Within DFT-HSE06, a Bi-on-C substitution (BiC) in 4H-SiC [P63mc] (2b site, CN = 4 (Si), d_avg = 1.88 Å) (remark: a charge may not be stable; this method missed its lab check) is found to have a highest stable charge q of 2 e.

A Ta-on-Al substitution (TaAl) in B3 AlSb was studied in r²SCAN+rVV10 with HSE06 band edges (remark: a charge may not be stable; a further charge may be stable), where its highest stable charge q equals 2 e and its lowest value of q among the stable charge states equals -2 e.

A W interstitial defect (W_i) in triclinic hafnium zirconium oxide (HfZrO4) [P-1] (ordered alloy) was studied in DFT-HSE06 (remark: a lower state may be missing; a further charge may be stable; this method missed its lab check), where its highest stable charge q equals 6 e and its lowest value of q among the stable charge states equals 0.00 e.

Within DD-RSH-CAM, an Ag-on-W substitution (AgW) in tungstenite (WS2) [P63/mmc] (remark: a charge may not be stable) is found to have a highest stable charge q of 1 e.

Within DFT-HSE06, interstitial H in ZrO2 [Pca21] (remark: a lower state may be missing) is found to have a highest stable charge q of 1 e and a lowest value of q among the stable charge states of -1 e.

A Br-on-Si substitution (BrSi) in B20 RuSi was studied in DD-RSH-CAM (remark: a further charge may be stable; this method missed its lab check), where its highest stable charge q equals 1 e and its lowest value of q among the stable charge states equals 0.00 e.

Within DFT-HSE06, a Rh-on-Hf substitution (RhHf) in monoclinic HfO2 [P21/c] (remark: the carriers may be the host's own; a charge may not be stable) is found to have a highest stable charge q of 3 e.

A P interstitial defect (P_i) in hexagonal GaN was studied in DD-RSH-CAM (remark: a lower state may be missing; the guest may have taken a host atom's site; this method missed its lab check), where its highest stable charge q equals 5 e.